Calculated properties

Pd8Zn2Bi (C2/m) | DFT-r2SCAN | Bi quadrupolar coupling constant CQ (absolute value) 261 MHz | highest-frequency Bi NQR line 43.4 MHz
CaMgCu2Si2 (P-3m1) | DFT-r2SCAN | Mg quadrupolar coupling constant CQ (absolute value) 2.15 MHz | highest-frequency Mg NQR line 0.645 MHz | main component Vzz of the EFG tensor at Cu 4.04 ×10²¹ V/m² | EFG asymmetry parameter η at the Cu site 0.00 | Cu quadrupolar coupling constant CQ (absolute value) 21.5 MHz | highest-frequency Cu NQR line 10.7 MHz
CaLaCuTeS2 (Cmcm) | r2SCAN+rVV10 | La quadrupolar coupling constant CQ (absolute value) 37.5 MHz | highest-frequency La NQR line 8.01 MHz | main component Vzz of the EFG tensor at Cu 2.17 ×10²¹ V/m² | EFG asymmetry parameter η at the Cu site 0.61 | Cu quadrupolar coupling constant CQ (absolute value) 11.6 MHz | highest-frequency Cu NQR line 6.13 MHz
pyrochlore Lu2Ru2O7 | DFT-r2SCAN | Ru quadrupolar coupling constant CQ (absolute value) 165 MHz | highest-frequency Ru NQR line 49.5 MHz